Computed values

Compound	Symmetry	System	Method	Remark	Result
prereaction complex for gas-phase formation of Hf(OH)2I2 and HI from Hf(OH)I3 and H2O by protonolysis	-	singlet state	ωB97M-V//ωB97X-D3(BJ)	not checked against measurements	H(298 K) − ΣH(free reactants, 298 K) -68.5 kJ mol⁻¹
bare (10-10) β-Si3N4	-	B atom (in BCl2; bonded to 2 Cl, and to N of the surface) of reacted BCl3 (split into BCl2 (on N) and Cl (on Si)), adsorption density 0.76 nm⁻²	r2SCAN on r2SCAN+rVV10 geometries	other products may be lower; less sure, as electrons probably drifted into a level that the hole pulls down	Bader charge on B in the core-hole state, including the charge of the hole 0.92 e; adsorbate's uptake of Bader electrons in response to core ionisation (overstates the charge transfer) 0.90
amorphous Ga2O3	-	O atom (bonded to 3 Ga; 3.15 Å from the defect) at interstitial H (charge +1; as a hydroxyl; nearest metals Ga at 2.4 Å, Ga at 2.5 Å, Ga at 3.0 Å, Ga at 3.1 Å and Ga at 3.2 Å)	DFT (r2SCAN)	such values missed their lab check; a learned potential made the glass	NQCC C_Q for ¹⁷O 4.71 MHz; quadrupole asymmetry parameter η 0.82
Si	-	complex formed by substitutional Ga and substitutional Se, charge 0, spin 1/2, about C3v symmetry, nucleus: Si with 4 Si at 2.35 to 2.36 Å, 3.72 Å from the atom with the most spin, mean of 6 alike	r2SCAN on HSE06 geometries	probably depends on the cell's size	spin density integrated over the atom's Voronoi cell 0.013 electrons
amorphous HfSiO4	-	reaction Si-O + CH3OH → Si-OCH3 + H-O of one molecule with one Si-O bond, at one 1.59 Å bond picked for a low product, with the attacked Si bonded to 4 O, and the leaving O to 1 Si and 1 Hf at an angle of 103° to the bond	transition-state theory on r2SCAN+rVV10	not checked against measurements; a learned potential made the glass; other bonds change too; includes the molecule's move from another atom, where it may react more easily; leaves out any barrier to the bond's final parting; no tunnelling or back reaction	log₁₀(k_0/s⁻¹) at 25 °C, with the zero-point term absorbed into the prefactor k_0 15.4; log₁₀(k_0/s⁻¹) at 400 °C, with the zero-point term absorbed into the prefactor k_0 14.3; log₁₀(k_0/s⁻¹) at 900 °C, with the zero-point term absorbed into the prefactor k_0 14.0
reaction Ir(EtCp)(cod)* → Ir(cod)* + (EtCp)* on Ir(100)	-	cod: 1,5-cyclooctadiene	optB88-vdW//rev-vdW-DF2	this method puts whole depositions too far uphill	ΔE_rxn (species adsorbed separately) -3.90 eV
AlCl2I adsorbed on Al-terminated D023-ZrAl3(110)	-	-	optB88-vdW//rev-vdW-DF2	the same calculation in rev-vdW-DF2 missed its lab check on binding energies	Gibbs free energy change on adsorption (harmonic) at 200 °C and 10 Pa -0.98 eV; Gibbs free energy change on adsorption (harmonic) at 300 °C and 10 Pa -0.71 eV; Gibbs free energy change on adsorption (harmonic) at 400 °C and 10 Pa -0.45 eV
CdSe	P63mc	B4 structure, fully relaxed (pure) shear in the (10-10)[-12-10] system	HSE06 on r2SCAN geometries	the same calculation in r2SCAN missed its lab check	ideal shear strength τ_max (estimated at the strain where the r2SCAN stress peaks) 2.76 GPa
amorphous InGaZnO4 with 6.9 OH per nm²	-	C atom (bonded to 3 H and N; one of 8 alike) of intact adsorbed Zr(NMe2)4, coverage 0.86 per nm²	HSE06 ΔSCF on r2SCAN+rVV10 geometries	not checked against measurements; one small patch, and a learned potential made the glass; the surface is metastable, as it has a lower form; at best metastable, as a reacted form is lower	C 1s core-level binding-energy shift relative to C bonded to 3 H and N in gaseous Zr(NMe2)4, averaged over 8 such atoms -0.32 eV
gas-phase dissociative ionization e⁻ + TiH(NHMe)3 → Ti(NHMe)3 + H⁺ + 2 e⁻	-	-	CCSD(T)//ωB97X-D3(BJ)	not checked against measurements	thermochemical threshold at 0 K 16.48 eV
otherwise bare GaN(10-10) surface with one Mg in the nearest same-type top site not bonded to the site	-	reaction H* + H* → H2(g) (recombinative desorption) at two bonded surface atoms (Ga-H and N-H), 1.32 nm² surface cell	RPBE//r2SCAN+rVV10	r2SCAN+rVV10 missed its lab check on barriers	activation energy E_a 2.28 eV; reverse activation barrier measured from the adsorbed final state 0.80 eV
WCl6 precursor or reactant on an unpassivated monoclinic HfO2(-111) surface	-	molecular adsorption, coverage 0.76 nm⁻²	r2SCAN+rVV10	at best metastable, as a reacted form is lower in r2SCAN+rVV10; a bond of the surface opens	Bader charge on the adsorbate (net, positive for electron loss) -0.33 e; change in vacuum level on adsorption 0.47 eV
Ti(CH3)Cp adsorbed on Si/Ti-terminated Ti5Si3(0001)	-	-	RPBE//rev-vdW-DF2	the same calculation in rev-vdW-DF2 missed its lab check; the program warned about an electronic state	formation energy relative to Ti(s), CH4(g) and H2(g) 5.57 eV
a-InGaZnO (In:Ga:Zn = 2:3:1)	-	O atom (bonded to 2 In and 2 Ga; to 2 In, 1 Ga and 1 Zn without the defect; 2.57 Å from the defect) at interstitial H (charge -1; as H on metal; nearest metals In at 1.8 Å, Zn at 1.9 Å, Ga at 2.3 Å, In at 2.6 Å and In at 3.5 Å)	DFT (r2SCAN)	not checked against measurements; a learned potential made the glass; usually not the lowest form at this charge; includes a lasting rearrangement of the glass; without the cell's charged background, about 0.2 eV higher per unit of positive charge; with the core hole its sign may differ	O 1s binding energy shift in the initial-state approximation, relative to the O mean in the pristine film 0.07 eV; initial-state O 1s core-level binding energy shift relative to the same atom in the defect-free structure -0.05 eV
one Sb adatom at the A step of Cu(111), the step with a square microfacet	-	-	transition-state theory on r2SCAN+rVV10	this method missed its lab check on barriers	jump rate per path parallel to the step at its foot, 25 °C 3.9e+06 s⁻¹; jump rate per path parallel to the step at its foot, 100 °C 5.7e+07 s⁻¹; jump rate per path parallel to the step at its foot, 250 °C 1.2e+09 s⁻¹; jump rate per path parallel to the step at its foot, 400 °C 6.6e+09 s⁻¹
a-InGaZnO (In:Ga:Zn = 3:2:1)	-	O atom (bonded to 3 In and 1 Zn; 3.53 Å from the defect) at an O vacancy holding one H (charge +1; as H on metal; the missing O was bonded to 1 Ga and 3 Zn; nearest metals Ga at 1.8 Å, Zn at 2.1 Å, Zn at 2.4 Å, Zn at 2.5 Å and In at 3.2 Å)	DFT (r2SCAN)	such values missed their lab check; a learned potential made the glass	NQCC C_Q for ¹⁷O 1.89 MHz; quadrupole asymmetry parameter η 0.71